Compound & Space group & System & Functional & Magnetization M [μ_B/atom] \\
\hline
CaCu$_3$Ge$_4$O$_{12}$ & Im-3, cubic & - & LDA & 0.1 \\
MnFe2 & Fmmm & - & r²SCAN & 1.8 \\
AgNiO2 & - & (001) film, about 7 Å thick (on the ordered crystal's own axes) & GGA-PBEsol & 0.2 \\
BaSrCrO$_4$ & P2$_1$/m, monoclinic & - & r²SCAN & 0.3 \\
Co$_4$FePtNi$_{12}$ & P-1, triclinic & - & HSE06 & 1.2 \\
CrIn$_2$Se$_2$S$_2$ & Imma, orthorhombic & - & HSE06 & 0.5 \\
(110)-oriented CoPt$_2$Cu surface & P4/mmm, tetragonal & d$_{slab}$ = 7.6 Å & LDA & 0.7 \\
MoPO4F & C2/c & - & r²SCAN & 0.3 \\